Computed values

C$_7$H$_8$MnO$_7$ (space group P3$_2$21, trigonal) | r²SCAN+rVV10 | shortest H–O bond length 0.96 Å | shortest H–C bond length 1.09 Å | shortest C–O bond length 1.27 Å | NN C–C separation 1.39 Å | shortest Mn–O bond length 2.05 Å
FeMoO6Ta (space group P42nm, #102) | r²SCAN+U | hole effective mass in the ab plane 6.5 m0
PdTi$_4$Zn$_5$ (space group P4/mmm, tetragonal) | r²SCAN | E$_{form}$ -0.3 eV atom⁻¹
HfPtZr (space group Fmmm, orthorhombic) | r²SCAN | ε″ (interband, 0.5 eV) 91 | ε″ (interband, 0.75 eV) 61 | ε″ (interband, 1 eV) 47 | ε″ (interband, 1.25 eV) 35 | ε″ (interband, 1.5 eV) 30 | ε″ (interband, 2 eV) 22
CeO$_2$SeY (space group Cm, monoclinic) | r²SCAN | magnetisation μ$_{0M}$ 0.12 T
CuSc$_2$Tm (space group Pnma, orthorhombic) | r²SCAN | magnitude of the Cu quadrupole coupling constant 18.1 MHz | position of the highest-frequency peak in the copper NQR spectrum 9.12 MHz
NiRh$_4$Sc$_5$ (space group P4/mmm, tetragonal) | r²SCAN | principal component of the electric field gradient at the nickel site 1.11 ×10²¹ V/m² | asymmetry parameter η of the Ni EFG tensor 0.00 | magnitude of the Ni quadrupole coupling constant 4.35 MHz | position of the highest-frequency peak in the nickel NQR spectrum 2.17 MHz
ordered TiI1.5Br0.5 (space group Pmn21, No. 31) | r²SCAN+U+rVV10 shifted to the HSE06 gap | static index of refraction (electronic only) 2.11 | ε$_{inf}$ 4.44 | n(589 nm) 2.20 | optical birefringence (λ → ∞) 0.096 | optical birefringence at 589 nm 0.156 | direct-transition absorption onset at α = 1 × 10⁴ cm⁻¹ 2.67 eV